First-principles data

r2SCAN predicts that CsMn2Au4Zn2 (space group No. 12) has a modulus of rigidity (G) of 23 GPa and an elastic modulus (E) of 62 GPa.
r2SCAN predicts that LuCoSi (space group No. 129) has a modulus of rigidity (G) of 76 GPa and an elastic modulus (E) of 187 GPa.